* Cd5HgS3Se3 (Cm), neutral Se vacancy (site 3 of 3), 36-atom cell, from the pure elements: r2SCAN+SOC (remark: doubtful: it includes the strain energy of another functional's geometry) defect formation enthalpy ΔHf 3.1 eV
* Ti3Au4 (I4/mmm), neutral vacancy on the Au sublattice (VAu) (10-fold site), supercell of 35 atoms, under gold-rich conditions: N12 (remark: doubtful: it includes the strain energy of another functional's geometry) defect formation enthalpy ΔHf 1.9 eV
* Nb2WMoSe8 (P3m1), neutral vacancy on the Nb sublattice (VNb) (site 2 of 2), 36-atom supercell, elemental reference states: rMS-RPBEl (remark: doubtful: it includes the strain energy of another functional's geometry) defect formation enthalpy ΔHf 4.7 eV
* CrIn2Se4 (Imma), neutral In on the Cr site (InCr), 28-atom supercell, elemental reference states: HSE06 (remark: doubtful: it includes the strain energy of another functional's geometry) defect formation enthalpy ΔHf 0.9 eV
* CrTiZrN3 (I4mm), neutral Cr on the Zr site (CrZr), 30-atom supercell, elemental reference states: r2SCAN+rVV10 defect formation enthalpy ΔHf 2.2 eV
* Ca3Pt4Si2 (C2/m), neutral Pt vacancy (9-fold site), 27-atom cell, from the pure elements: r2SCAN+SOC (remark: doubtful: it includes the strain energy of another functional's geometry) defect formation enthalpy ΔHf 1.8 eV
* Sr3Ga8 (P-1), neutral vacancy on the Ga sublattice (VGa) (site 2 of 4), supercell of 44 atoms, under gallium-rich conditions: rev-vdW-DF2 (remark: doubtful: it includes the strain energy of another functional's geometry) defect formation enthalpy ΔHf 1.7 eV
* tantalum monophosphide (I41md), neutral native P interstitial (P_i), supercell of 36 atoms, under phosphorus-rich conditions: OFR2 (remark: doubtful: it includes the strain energy of another functional's geometry) defect formation enthalpy ΔHf 4.4 eV
* TaNbN (P-3m1), neutral H interstitial (H_i), 24-atom supercell, elemental reference states: HSE06 (remark: doubtful: it includes the strain energy of another functional's geometry) defect formation enthalpy ΔHf 0.2 eV
* Ca8Sb5Te (I-4), neutral Sb vacancy (site 2 of 2), 28-atom cell, from the pure elements: PBEsol defect formation enthalpy ΔHf 1.7 eV
* Ca3MgIn12 (P4/mmm), neutral Ca vacancy (site 1 of 2), 32-atom cell, from the pure elements: r2SCAN (remark: doubtful) defect formation enthalpy ΔHf 2.0 eV
* Zr8Ge2C3N3 (P-3m1), neutral vacancy on the Zr sublattice (VZr) (next to 6 N), 48-atom supercell, elemental reference states: optB86b-vdW (remark: doubtful: it includes the strain energy of another functional's geometry) defect formation enthalpy ΔHf 3.7 eV
* WMo3S3Se5 (Cm), neutral vacancy on the Mo sublattice (VMo) (next to 4 S and 2 Se), 24-atom supercell, elemental reference states: MACE-MPA-0 (machine-learned potential) (remark: doubtful: it includes the strain energy of another functional's geometry) defect formation enthalpy ΔHf 4.5 eV
* Al3P2Sb (Imm2), neutral Sb on the P site (SbP), 54-atom supercell, elemental reference states: PBEsol defect formation enthalpy ΔHf 1.2 eV
* RuPt2CuAl2 (P-4m2), neutral Al interstitial, 24-atom cell, from the pure elements: HSE06 (remark: doubtful: it includes the strain energy of another functional's geometry) defect formation enthalpy ΔHf -3.6 eV
* Pd7Au6Sn3 (P4/mmm), neutral Sn on the Au site (SnAu) (site 3 of 3), 32-atom supercell, elemental reference states: PBEsol defect formation enthalpy ΔHf 0.0 eV
* Ba2ZrTiO6 (Fm-3m), neutral Li interstitial, 40-atom cell, from the pure elements: SevenNet-0+D3(BJ) (machine-learned potential) defect formation enthalpy ΔHf 0.6 eV
* KAg2VO4 (I-42m), neutral vanadium on the Ag site, 32-atom supercell, elemental reference states: AM05 (remark: doubtful: it includes the strain energy of another functional's geometry) defect formation enthalpy ΔHf -1.1 eV
* Y2PtN2 (I4/mmm), neutral Pt on the Y site (PtY), 25-atom supercell, elemental reference states: PBEsol defect formation enthalpy ΔHf 6.4 eV
* Ir3PtGe4 (Pm), neutral native Ge interstitial (Ge_i), 32-atom supercell, elemental reference states: SevenNet-l3i5 (machine-learned potential) defect formation enthalpy ΔHf 2.2 eV
* In7GaAs5Sb3 (R3m), neutral In on the As site (InAs) (site 2 of 5), 48-atom supercell, elemental reference states: PBEsol (remark: doubtful: it relaxed to a cell whose proportions differ from the given one's by over 8%) defect formation enthalpy ΔHf 1.9 eV
* Ba3OS2 (P-3m1), neutral native O interstitial (O_i), 24-atom supercell, elemental reference states: HSE06 (remark: doubtful: it includes the strain energy of another functional's geometry) defect formation enthalpy ΔHf -0.9 eV
* InGaNAs (Pmm2), neutral vacancy on the Ga sublattice (VGa), 32-atom supercell, elemental reference states: HSE06 (remark: doubtful: it includes the strain energy of another functional's geometry) defect formation enthalpy ΔHf 2.0 eV
* ZnTiNb2O8 (P2), neutral vacancy on the O sublattice (VO) (site 3 of 4), 24-atom supercell, elemental reference states: r2SCAN+rVV10 defect formation enthalpy ΔHf 6.0 eV
* Mg7Zn (P3m1), neutral Mg vacancy (site 3 of 3), 72-atom cell, Mg-rich: AM05 (remark: doubtful: it includes the strain energy of another functional's geometry) defect formation enthalpy ΔHf 0.9 eV
* TaNbWCo9 (Amm2), neutral W-on-Co antisite (next to 8 Co, 2 Nb, 1 Ta and 1 W), 24-atom cell, from the pure elements: optB86b-vdW (remark: doubtful: it includes the strain energy of another functional's geometry) defect formation enthalpy ΔHf 1.5 eV
* GaAl4P2As3 (R3m), neutral As vacancy (site 3 of 3), 70-atom cell, from the pure elements: LDA (remark: doubtful: it includes the strain energy of another functional's geometry) defect formation enthalpy ΔHf 3.5 eV
* Cd2HgZnS4 (P-4m2), neutral vacancy on the Zn sublattice (VZn), 32-atom supercell, elemental reference states: r2SCAN defect formation enthalpy ΔHf 4.4 eV
* Mg4Rh2AuCu (R-3m), neutral Rh-on-Cu antisite, 32-atom cell, from the pure elements: WC (remark: doubtful: it includes the strain energy of another functional's geometry) defect formation enthalpy ΔHf -1.0 eV
* ordered Cd0.25Zn0.75O (P21), neutral vacancy on the Cd sublattice (VCd), 32-atom supercell, elemental reference states: HSE06 (remark: doubtful: it includes the strain energy of another functional's geometry) defect formation enthalpy ΔHf 5.5 eV
* RuIrO4 (I41md), neutral Ru vacancy, 24-atom cell, from the pure elements: OFR2 (remark: doubtful: it includes the strain energy of another functional's geometry) defect formation enthalpy ΔHf 4.3 eV
* AgAl6 (I4/mmm), neutral vacancy on the Al sublattice (VAl) (site 1 of 3), supercell of 35 atoms, under silver-rich conditions: HSE06 (remark: doubtful: it includes the strain energy of another functional's geometry) defect formation enthalpy ΔHf 0.7 eV